Calculated properties

According to GGA-PBEsol, LiYSbAs (P4/nmm) has an electron-phonon resistivity at 300 K along the direction of highest conductivity of 12.59 uOhm cm, a resistivity anisotropy ρ_max/ρ_min of 14.49, an electron-phonon resistivity at 77 K in the Ziman approximation of 3.04 uOhm cm, a phonon-limited TCR at 300 K of 0.359 % per K, a Drude relaxation time at 300 K of 20.4 fs and an unscreened plasma energy ħω_p calculated with the PBEsol functional of 3.63 eV.

At the r2SCAN meta-GGA level, LiB (P6_3/mmc) shows an electron-phonon resistivity at 300 K along the direction of highest conductivity of 4.52 uOhm cm, a resistivity anisotropy ρ_max/ρ_min of 10.07, a ρph(77 K) from Ziman's formula with r2SCAN of 1.10 uOhm cm, a phonon-limited (1/ρ)(dρ/dT) at T = 300 K from r2SCAN of 0.43 % per K, a Drude momentum relaxation time at T = 300 K calculated with r²SCAN of 17.8 fs and a plasma energy ħω_p (r2SCAN) of 4.93 eV.

According to GGA-PBEsol, KPd3Bi4 (P-3m1) has an electron-phonon resistivity at 300 K along the direction of highest conductivity of 24.84 uOhm cm, a resistivity anisotropy ρ_max/ρ_min of 4.90, an electron-phonon resistivity at 77 K in the Ziman approximation of 7.66 uOhm cm, a phonon-limited TCR at 300 K of 0.34 % per K, a Drude relaxation time at 300 K of 9.0 fs and an unscreened plasma energy ħω_p calculated with the PBEsol functional of 4.01 eV.

According to GGA-PBEsol, SrNiBN (P4/nmm) has an electron-phonon resistivity at 300 K along the direction of highest conductivity of 90.01 uOhm cm, a resistivity anisotropy ρ_max/ρ_min of 2.13, an electron-phonon resistivity at 77 K in the Ziman approximation of 12.04 uOhm cm, a phonon-limited TCR at 300 K of 0.434 % per K, a Drude relaxation time at 300 K of 18.8 fs and an unscreened plasma energy ħω_p calculated with the PBEsol functional of 1.54 eV.

At the GGA-PBEsol level, CaNi2Si2 (I4/mmm) shows an electron-phonon resistivity at 300 K along the direction of highest conductivity of 11.74 uOhm cm, a resistivity anisotropy ρ_max/ρ_min of 1.11, an electron-phonon resistivity at 77 K in the Ziman approximation of 1.69 uOhm cm, a phonon-limited TCR at 300 K of 0.38 % per K, a Drude relaxation time at 300 K of 13.2 fs and an unscreened plasma energy ħω_p calculated with the PBEsol functional of 5.42 eV.

At the r2SCAN meta-GGA level, CaAg (Cmcm) shows an electron-phonon resistivity at 300 K along the direction of highest conductivity of 7.42 uOhm cm, a resistivity anisotropy ρ_max/ρ_min of 2.03, a ρph(77 K) from Ziman's formula with r2SCAN of 2.19 uOhm cm, a phonon-limited (1/ρ)(dρ/dT) at T = 300 K from r2SCAN of 0.35 % per K, a Drude momentum relaxation time at T = 300 K calculated with r²SCAN of 17.5 fs and a plasma energy ħω_p (r2SCAN) of 5.06 eV.

At the GGA-PBEsol level, V2AlC MAX phase (P6_3/mmc) shows an electron-phonon resistivity at 300 K along the direction of highest conductivity of 12.26 uOhm cm, a resistivity anisotropy ρ_max/ρ_min of 3.99, an electron-phonon resistivity at 77 K in the Ziman approximation of 0.89 uOhm cm, a phonon-limited TCR at 300 K of 0.46 % per K, a Drude relaxation time at 300 K of 18.8 fs and an unscreened plasma energy ħω_p calculated with the PBEsol functional of 3.99 eV.

At the GGA-PBEsol level, CaMg2Pt2 (I4/mmm) shows an electron-phonon resistivity at 300 K along the direction of highest conductivity of 4.56 uOhm cm, a resistivity anisotropy ρ_max/ρ_min of 3.11 and a resistivity of a square wire of width 8 nm at 300 K of 10.0 uOhm cm.

According to r2SCAN meta-GGA, WAlB MAB phase has an electron-phonon resistivity at 300 K along the direction of highest conductivity of 11.70 uOhm cm, a resistivity anisotropy ρ_max/ρ_min of 4.87, a ρph(77 K) from Ziman's formula with r2SCAN of 2.41 uOhm cm, a phonon-limited (1/ρ)(dρ/dT) at T = 300 K from r2SCAN of 0.41 % per K, a Drude momentum relaxation time at T = 300 K calculated with r²SCAN of 20.2 fs and a plasma energy ħω_p (r2SCAN) of 3.50 eV.

At the GGA-PBEsol level, TcRh2 (P-6m2) shows an electron-phonon resistivity at 300 K along the direction of highest conductivity of 7.46 uOhm cm, a resistivity anisotropy ρ_max/ρ_min of 2.61, an electron-phonon resistivity at 77 K in the Ziman approximation of 1.07 uOhm cm, a phonon-limited TCR at 300 K of 0.378 % per K, a Drude relaxation time at 300 K of 10.2 fs and an unscreened plasma energy ħω_p calculated with the PBEsol functional of 7.15 eV.

At the GGA-PBEsol level, MgTiB4 (P6/mmm) shows an electron-phonon resistivity at 300 K along the direction of highest conductivity of 6.09 uOhm cm, a resistivity anisotropy ρ_max/ρ_min of 1.18, an electron-phonon resistivity at 77 K in the Ziman approximation of 0.16 uOhm cm, a phonon-limited TCR at 300 K of 0.58 % per K, a Drude relaxation time at 300 K of 37.7 fs and an unscreened plasma energy ħω_p calculated with the PBEsol functional of 4.38 eV.

At the GGA-PBEsol level, LiBaSn3 (I4mm) shows an electron-phonon resistivity at 300 K along the direction of highest conductivity of 20.23 uOhm cm, a resistivity anisotropy ρ_max/ρ_min of 12.10, an electron-phonon resistivity at 77 K in the Ziman approximation of 6.53 uOhm cm, a phonon-limited TCR at 300 K of 0.34 % per K, a Drude relaxation time at 300 K of 8.2 fs and an unscreened plasma energy ħω_p calculated with the PBEsol functional of 4.52 eV.